{"compound": "GaMnY3S7", "space_group": "P6_3", "method": "r²SCAN and HSE06", "largest thickness-shear coupling k² [%]": 4.1, "largest thin-film piezoelectric coefficient e31,f [C m⁻²]": 0.49, "max. energy harvesting FoM [GPa]": 1.7}